First-principles data

Crystal  Space group  Functional  Result
Co9FeV2  P4/mmm, #123  DFT-r2SCAN  volume per atom 11.0 Å³ per atom
F7K2Te  C2/c, #15  DFT-r2SCAN  average Bader volume of K 19.8 Å3; average Bader volume of Te 10.2 Å3; average Bader volume of F 15.4 Å3
Br6LiNaTc  P-31c, #163  r2SCAN+rVV10  avg. spin mag. moment per Tc (own + induced) 3 μ_B
MoCrFe  R-3m  DFT-r2SCAN  nearest-neighbour Fe–Fe distance 2.33 Å; nearest-neighbour Cr–Cr distance 2.38 Å; shortest Cr–Fe bond length 2.38 Å; shortest Mo–Fe bond length 2.78 Å; shortest Mo–Cr bond length 2.79 Å